Simulation summary

Q: What does LDA give for Pb4CGe3 (P-4m2, no. 115) (biaxially strained by -1.5% in the (001) plane)?
A: The electronic density of states near the Fermi level (within about 0.2 eV) is 0.245 states/eV per atom.

Q: What does PBEsol give for Ag4CuAl5 (P-6m2)?
A: The electronic density of states near the Fermi level (within about 0.2 eV) is 0.237 states/eV per atom, the G_VRH is 38.67 GPa, the polycrystalline Young's modulus (Hill) is 103.8 GPa, the elastic tensor component C11 is 149.8 GPa, the elastic tensor component C12 is 90.31 GPa and the elastic tensor component C13 is 76.64 GPa.

Task: estimate the HSE06 result for IrB (iridium monoboride) (P4/nmm, no. 129).
Answer: electronic density of states near the Fermi level (within about 0.2 eV) 0.231 states/eV per atom and average Fermi velocity 6.969 10⁵ m/s

Q: What does LDA give for Sr2Au3Pb (R-3m) (on the lattice of Sr2Au3Ge) (remark: doubtful)?
A: The electronic density of states near the Fermi level (within about 0.2 eV) is 0.395 states/eV per atom.

Q: What does r2SCAN give for HfZrTa2N4 (Pmm2, no. 25)?
A: The electronic density of states near the Fermi level (within about 0.2 eV) is 0.289 states/eV per atom.

Task: estimate the r2SCAN+D4 result for In3AlAs3Bi (R3m, no. 160).
Answer: electronic density of states near the Fermi level (within about 0.2 eV) 0.059 states/eV per atom

Task: estimate the r2SCAN result for W (tungsten) (P6/mmm, no. 191).
Answer: electronic density of states near the Fermi level (within about 0.2 eV) 1.302 states/eV per atom and average Fermi velocity 3.529 10⁵ m/s

Q: What does PBEsol give for SrSc2In3 (P4/mmm, no. 123)?
A: The electronic density of states near the Fermi level (within about 0.2 eV) is 0.721 states/eV per atom, the free-carrier plasma energy averaged over all directions is 3.095 eV, the in-plane Drude plasma frequency is 3.516 eV, the c-axis Drude plasma frequency is 2.005 eV, the product of resistivity and electron mean free path, averaged over directions is 22.04 10⁻¹⁶ Ω m² and the resistivity–mean free path product in the basal plane is 16.89 10⁻¹⁶ Ω m².

Task: estimate the WC result for ScTiAu4Al2 (P4/mmm).
Answer: electronic density of states near the Fermi level (within about 0.2 eV) 0.350 states/eV per atom

Task: estimate the WC result for HfTiNbN3 (I4mm).
Answer: electronic density of states near the Fermi level (within about 0.2 eV) 0.359 states/eV per atom

Q: What does HSE06 give for marcasite-type ruthenium dinitride?
A: The electronic density of states near the Fermi level (within about 0.2 eV) is 0.223 states/eV per atom.

Q: What does LDA give for Zr3Pt2 (P-3m1, no. 164)?
A: The electronic density of states near the Fermi level (within about 0.2 eV) is 1.051 states/eV per atom.

Task: estimate the MS-B86bl result for TiIr7 (Fm-3m).
Answer: electronic density of states near the Fermi level (within about 0.2 eV) 0.575 states/eV per atom

Q: What does r2SCAN give for Sr4Zn (I4/m, no. 87)?
A: The electronic density of states near the Fermi level (within about 0.2 eV) is 1.064 states/eV per atom.

Task: estimate the PBEsol result for In4BSb5 (R3m, no. 160).
Answer: electronic density of states near the Fermi level (within about 0.2 eV) 0.099 states/eV per atom

Task: estimate the WC result for SrMgAg2In2 (P-3m1, no. 164).
Answer: electronic density of states near the Fermi level (within about 0.2 eV) 0.427 states/eV per atom

Task: estimate the LDA result for Sb2AlP2As (P-3m1, no. 164).
Answer: electronic density of states near the Fermi level (within about 0.2 eV) 0.384 states/eV per atom

Q: What does HSE06 give for NbCoNiAl (F-43m, no. 216) (P = 4.5 GPa)?
A: The electronic density of states near the Fermi level (within about 0.2 eV) is 0.396 states/eV per atom, the spin polarization near the Fermi level is -3.35 % and the highest spin magnetic moment among all atomic sites is 1.785 μ_B.

Q: What does MS-PBEl give for V3WAl2C2 (P3m1, no. 156)?
A: The electronic density of states near the Fermi level (within about 0.2 eV) is 0.548 states/eV per atom.

Q: What does BEEF-vdW give for ZrNb2C2 (R-3m) (on the lattice of TaNb2C2)?
A: The electronic density of states near the Fermi level (within about 0.2 eV) is 0.288 states/eV per atom.

Task: estimate the PBEsol result for Ti4NiAg (Cmmm).
Answer: electronic density of states near the Fermi level (within about 0.2 eV) 0.698 states/eV per atom, G_VRH 54.07 GPa, polycrystalline Young's modulus (Hill) 143.7 GPa, ν (Hill average) 0.329, longitudinal sound velocity v_l (polycrystalline) 5.750 km/s and isotropic aggregate V_S 2.902 km/s

Task: estimate the HISS result for HfIn2Zn (I-4m2, no. 119).
Answer: electronic density of states near the Fermi level (within about 0.2 eV) 0.494 states/eV per atom, average Fermi velocity 6.901 10⁵ m/s, G_VRH 52.30 GPa, polycrystalline Young's modulus (Hill) 131.8 GPa, elastic tensor component C11 146.0 GPa and elastic tensor component C12 88.20 GPa

Task: estimate the LDA (VWN) result for NbNi2Zn (P4/mmm).
Answer: electronic density of states near the Fermi level (within about 0.2 eV) 0.578 states/eV per atom and average Fermi velocity 4.155 10⁵ m/s

Q: What does HSE06 give for Ti6PtSn (Pm-3, no. 200)?
A: The electronic density of states near the Fermi level (within about 0.2 eV) is 0.387 states/eV per atom.

Task: estimate the r2SCAN result for Ta4Nb3 (P6/mmm) (-3.6% biaxial strain in the (0001) plane, other dimensions held).
Answer: electronic density of states near the Fermi level (within about 0.2 eV) 0.737 states/eV per atom, ΔE vs. the undeformed cell 69.41 meV per atom and average in-plane stress (σ_xx + σ_yy)/2 (tensile > 0) -18.79 GPa

Q: What does r2SCAN give for ordered Al0.75In0.25Se (Pm-3m, no. 221) (uniaxial strain ∥ [110]: +1.6%) (remark: doubtful)?
A: The electronic density of states near the Fermi level (within about 0.2 eV) is 0.462 states/eV per atom.

Q: What does r2SCAN give for MgLaCd2 (Fm-3m, no. 225)?
A: The electronic density of states near the Fermi level (within about 0.2 eV) is 0.390 states/eV per atom, the average Fermi velocity is 7.466 10⁵ m/s, the free-carrier plasma energy averaged over all directions is 4.821 eV and the product of resistivity and electron mean free path, averaged over directions is 16.25 10⁻¹⁶ Ω m².

Task: estimate the HSE06 result for Au3Ag (Pmm2, no. 25) (P = 1.5 GPa).
Answer: electronic density of states near the Fermi level (within about 0.2 eV) 0.264 states/eV per atom and average Fermi velocity 13.30 10⁵ m/s

Q: What does HSE06 give for Ti2Ag (I4/mmm, no. 139) (ε = +2% along [100], all other strain components zero)?
A: The electronic density of states near the Fermi level (within about 0.2 eV) is 0.379 states/eV per atom, the average Fermi velocity is 5.265 10⁵ m/s, the ΔE vs. the undeformed cell is 4.905 meV per atom and the applied uniaxial stress (σ > 0 for tension) is 4.346 GPa.

Q: What does r2SCAN+SOC give for ordered Mg0.5Zn0.5Rh (Fm-3m, no. 225) (using the MgRh2Si cell parameters)?
A: The electronic density of states near the Fermi level (within about 0.2 eV) is 0.582 states/eV per atom and the average Fermi velocity is 5.982 10⁵ m/s.

Q: What does PBEsol give for Ir2PdZn4 (I4/mmm, no. 139)?
A: The electronic density of states near the Fermi level (within about 0.2 eV) is 0.216 states/eV per atom, the G_VRH is 74.76 GPa, the polycrystalline Young's modulus (Hill) is 196.3 GPa, the elastic tensor component C11 is 224.7 GPa, the elastic tensor component C12 is 144.3 GPa and the elastic tensor component C13 is 145.6 GPa.

Task: estimate the r2SCAN result for LaTiPd2Zn (I-4m2, no. 119).
Answer: electronic density of states near the Fermi level (within about 0.2 eV) 1.134 states/eV per atom